DFT results

[GGA-PBEsol] Sc substituting for Al at the coincidence interface of Al3Sc(111) with Si-terminated 3C-SiC(111), single antisite per 1.16 nm², domain-matched 4:13 in surface cells, rotated 13.9°, residual strain of 4.1% and 4.1% in the SiC (remark: the same calculation in r2SCAN missed its lab check; an idealized interface, with no sites tried inside the SiC; the conductor would break within itself first): Rice-Wang change in the work of separation per antisite atom (negative if embrittling) (antisite atom on the Al3Sc fracture surface) = 1.29 eV
[PBEsol on rescaled r2SCAN geometries] nickel monoaluminide (NiAl) (space group Pm-3m): bulk density of states at the Fermi level = 0.401 states/(eV atom)
[BEEF-vdW on rescaled rev-vdW-DF2 geometries] CoAl(110) slab with one Hf atom substituted at the Co site 0.2 Å below its Al/Co-terminated surface (remark: the same calculation in rev-vdW-DF2 missed its lab check on pure metals): substitution energy (Hf taken from solid Hf, Co returned to ferromagnetic solid Co) = 0.86 eV, segregation energy (from the like site 4.1 Å deep, negative if this site is favored) = -1.74 eV
[r2SCAN+rVV10] (111) surface of silicon with every outermost atom terminated by a single hydrogen atom, etch step (*Si)3Si• + CCl4(g) → (*Si)3SiCl + CCl3(g) (the dangling bond taking Cl from CCl4), cell area 1.15 nm²: zero-point correction to the adsorption energy before reaction = 0.01 eV, zero-point correction to the reaction energy (from the separated reactants to the separated products) = -0.01 eV
[ωB97M-V//ωB97X-D3(BJ)] gas-phase dissociation AsH2(NMe2)⁻ → AsH(NMe2)⁻ + H (remark: not checked against measurements; the ion is at best metastable): dissociation energy at 0 K = 1.16 eV
[harmonic transition-state theory on RPBE//rev-vdW-DF2] N2H4* dissociation into NH2NH* + H* on the Rh(111) surface at an acac coverage of 1.9 nm⁻², 1.57 nm² cell, acac: acetylacetonate (remark: the barrier may be too high, as the path starts above the reactants' lowest state; any barrier to entering the layer is left out): log10 of the reaction probability per collision from the gas (300 °C, if the layer doesn't block it) = -6.5
[LAK on r2SCAN geometries] amorphous In-Ga-Zn oxide (In:Ga:Zn = 1:3:2), In atom (neighbours O at 2.09, 2.10, 2.12, 2.20 and 2.33 Å; nearest metal Zn at 2.90 Å; 4.74 Å from the defect) at an O vacancy (charge +1; the missing O was bonded to 2 Ga and 1 Zn; nearest metals Ga at 1.6 Å, Zn at 1.9 Å, Ga at 2.5 Å, Ga at 3.0 Å and In at 3.5 Å) (remark: not checked against measurements; a learned potential made the glass; it may ionize in a larger cell; the isotropic part lacks core polarization; this form is never the stable one in HSE06): isotropic ¹¹⁵In hyperfine coupling = 314 MHz, principal ¹¹⁵In hyperfine value (smallest in size) = 310 MHz, principal ¹¹⁵In hyperfine value (middle in size) = 310 MHz, principal ¹¹⁵In hyperfine value (largest in size) = 324 MHz
[harmonic transition-state theory on r2SCAN+rVV10//rev-vdW-DF2] the reaction MoN(CO)3* → MoN(CO)2* + CO* on Mo/N-terminated β-Mo2N(001) (remark: the same calculation in rev-vdW-DF2 missed its lab check on barriers; no saddle, and the path may rise further): log10 of the forward rate constant in s⁻¹ (200 °C) = 7.8, log10 of the forward rate constant in s⁻¹ (300 °C) = 8.7, log10 of the forward rate constant in s⁻¹ (400 °C) = 9.3, log10 of the backward rate constant in s⁻¹ (300 °C, per site at unit coverages) = 4.4